- AlB2-type TiB2: DFT (LDA) calculated bandgap energy 0.00 eV [measured: band gap 0 eV (a metal, no gap)]
- Cd1 Cl1 Hg1 P1 (R3m, rhombohedral): PBE+D3(BJ) (remark: doubtful) second-order elastic constant C44 0.83 GPa, ν_VRH 0.399
- C (Fd-3m), (110) surface, 8.8 Å film, hydrogen-capped: HSE06@PBE ionisation energy 3.65 eV
- ordered PtGe0.5Si0.5 (Pmma, orthorhombic): PET-OMAD-S (machine-learned potential) (remark: without LO-TO splitting) highest optical phonon frequency at Γ 339 cm-1
- Ge1 Pd6 Si2 (P-62m, hexagonal): DFT-PBEsol (remark: without LO-TO splitting) highest optical phonon frequency at Γ 353 cm-1
- Cu2 Si2 Th1 (I4/mmm, tetragonal): DFT-PBEsol density of states within about 0.4 eV of the Fermi energy 0.306 states/eV per atom
- ordered Na0.5Li0.5GeSiN3 (Cm, monoclinic), substitutional carbon impurity at the nitrogen site (next to 2 Ge), doped with 16.7% carbon: r2SCAN+rVV10 calculated widest band gap in the vicinity of the Fermi level 2.380 eV, calculated gap between the highest occupied and lowest unoccupied levels 1.107 eV
- Ni2 Si1 Te1 Y2 (R3m, rhombohedral), substitutional lanthanum impurity at the yttrium site (site 1 of 2), 1 out of 8: DFT (LDA) a-axis lattice constant 4.308 Å, cell parameter along the c axis 21.45 Å, average nearest-neighbor distance at the 10-coordinate dopant site 2.931 Å, relative change in mean atomic volume 1.714 %